Computed values

crystal	case	theory	remark	result
V_O with added H near the a-HfO2/a-SiO2 interface	2.0 Å into the amorphous HfO2 from interface 1	HISS	one site in one model; a metastable level in HSE06; includes a wider rearrangement of the stack; the same calculation in HSE06 missed its lab check	defect level (0/-1) above EV of a-HfO2 4.98 eV
O_i near the a-HfO2/a-Al2O3 interface	0.9 Å into the amorphous HfO2 from interface 1, bonded to 1 Hf + 1 O at charge +2, bonded to 2 Al + 1 Hf at charge -2	TASK	one site in one model; a metastable level in HSE06; the glass itself may hold the carrier; includes a wider rearrangement of the stack; not converged with the cell's size; its depth differs with its charge; the same calculation in HSE06 missed its lab check	defect level (+1/-2) above EV of a-HfO2 0.71 eV; defect level (0/-1) above EV of a-HfO2 0.69 eV